DFT results

tetragonal ScZn2Ge in No. 123, neutral vacancy on the Ge sublattice, 32-atom supercell
functional: r²SCAN
average outward relaxation of the first-neighbor shell around the defect: -0.040 angstrom
maximum change in position of a host atom: 0.075 angstrom

La4PdNi in P4/mcc, neutral La vacancy, 24-atom cell
functional: GGA-PBEsol
average outward relaxation of the first-neighbor shell around the defect: 0.194 angstrom
maximum change in position of a host atom: 1.238 angstrom

TiPd2Zn3 in P4mm, neutral Zn-on-Pd antisite (next to 4 Pd, 4 Ti and 6 Zn), 24-atom cell
functional: r²SCAN
average outward relaxation of the first-neighbor shell around the defect: 0.001 angstrom
maximum change in position of a host atom: 0.060 angstrom

rhombohedral NaICl2 in No. 166, neutral vacancy on the Cl sublattice, 28-atom supercell
functional: r²SCAN
average outward relaxation of the first-neighbor shell around the defect: -0.530 angstrom
maximum change in position of a host atom: 1.877 angstrom

rhombohedral Mg2YBiO6 in No. 146, neutral vacancy on the O sublattice (site 2 of 2), 40-atom supercell
functional: r²SCAN
average outward relaxation of the first-neighbor shell around the defect: 0.162 angstrom
maximum change in position of a host atom: 0.379 angstrom

Hg2Zn3S4Se in I-4m2, neutral Se-on-Hg antisite, 30-atom cell
functional: HSE
average outward relaxation of the first-neighbor shell around the defect: 0.043 angstrom
maximum change in position of a host atom: 0.369 angstrom

orthorhombic InGa5P6 in No. 25, neutral In-on-Ga antisite defect (site 2 of 3), 24-atom supercell
functional: r²SCAN
average outward relaxation of the first-neighbor shell around the defect: 0.135 angstrom
maximum change in position of a host atom: 0.148 angstrom

cubic ZrTi3N in No. 221, neutral vacancy on the Ti sublattice, 40-atom supercell
functional: r²SCAN
average outward relaxation of the first-neighbor shell around the defect: 0.022 angstrom
maximum change in position of a host atom: 0.119 angstrom

tetragonal MgTi2Pd9 in No. 123, neutral Pd-on-Mg antisite defect, 48-atom supercell
functional: r²SCAN
average outward relaxation of the first-neighbor shell around the defect: -0.004 angstrom
maximum change in position of a host atom: 0.023 angstrom

tetragonal Ti2MnFeRh2Al2 in No. 115, neutral vacancy on the Al sublattice, 32-atom supercell
functional: r²SCAN
remark: doubtful
average outward relaxation of the first-neighbor shell around the defect: -0.071 angstrom
maximum change in position of a host atom: 0.209 angstrom

monoclinic Cd2HgSe3 in No. 4, neutral vacancy on the Se sublattice (site 2 of 3), 24-atom supercell
functional: r²SCAN
average outward relaxation of the first-neighbor shell around the defect: -0.181 angstrom
maximum change in position of a host atom: 1.738 angstrom

orthorhombic BaPd2Al5 in No. 71, neutral vacancy on the Pd sublattice, 32-atom supercell
functional: r²SCAN
average outward relaxation of the first-neighbor shell around the defect: -0.030 angstrom
maximum change in position of a host atom: 0.317 angstrom

kingstonite (Rh3S4) in C2/m, neutral Rh-on-S antisite (site 2 of 4), 42-atom cell
functional: r²SCAN
average outward relaxation of the first-neighbor shell around the defect: 0.113 angstrom
maximum change in position of a host atom: 0.126 angstrom

orthorhombic RbBeF3 in No. 19, neutral vacancy on the F sublattice (site 3 of 3), 40-atom supercell
functional: HSE
average outward relaxation of the first-neighbor shell around the defect: 0.066 angstrom
maximum change in position of a host atom: 0.115 angstrom

tetragonal FeCo14Ge in No. 123, neutral vacancy on the Co sublattice (site 3 of 5), 32-atom supercell
functional: r²SCAN
average outward relaxation of the first-neighbor shell around the defect: -0.035 angstrom
maximum change in position of a host atom: 0.040 angstrom

trigonal Zr2Ni4GaSb in No. 164, neutral vacancy on the Sb sublattice, 32-atom supercell
functional: r²SCAN
average outward relaxation of the first-neighbor shell around the defect: -0.140 angstrom
maximum change in position of a host atom: 0.143 angstrom